Compound; Symmetry; System; Theory; Calculated lowest direct band-gap energy E_dir [eV]; experiment
LiCuCl2; R-3m; at 9 GPa; DFT-PBE; 2.737; -
Zn3Bi2S2Cl8; C2/m; -; PBE+D3; 2.838; -
rutile hafnia; P4_2/mnm; -; GW (G0W0 from PBEsol); 5.605; HfO2 (phase not stated): smallest direct gap = 5.9 eV
Cu2ScAlO4; P-3m1; -; DFT-HSE06; 3.735; -
Zr3SiO8; Pmmm; on the lattice of Zr3TiO8; DFT-PBEsol; 1.456; -
cesium magnesium fluoride; Pm-3m; -1.5% uniaxial strain along [111]; HSEsol; 8.935; -
CdZn2STe2; Cm; -; DFT (LDA); 0.678; -
Na3H6PO7; R3; -; DFT (LDA); 4.521; -
hexagonal potassium antimonide; -; +2% biaxial strain in the (0001) plane; DFT-PBE; 0.411; K3Sb (hexagonal, P63/mmc): band gap = 1.1 eV (n-type photocathode)
ordered In0.5Ga0.5AlO3; Cm; -1% biaxial strain in the (001) plane; HSE06@PBE; 4.563; -
GeSi2O6; C2; -2% biaxial strain in the (001) plane; HSE06@PBE; 6.720; -
Mg6ZnO7; R-3m; +2% uniaxial strain along [11-20]; DFT-PBEsol; 3.360; -